Simulation summary

Formula & Functional & Remark & E(step foot) − E(terrace) [eV] \\
\hline
a single Rh adatom at a B step (with a triangular microfacet), with Mn in every second site of its edge, of Rh(111) & RPBE & the adatom is metastable, as it's lower once it enters or rearranges the surface; the added element's arrangement is assumed & -0.755 \\
single Ru adatom at a square-microfaceted A step of Ru(0001) whose edge has Ti in every third site & r2SCAN+rVV10 & the adatom is metastable, as it's lower once it enters or rearranges the surface; the slab's magnetism may be an artefact; the added element's arrangement is assumed & -1.228 \\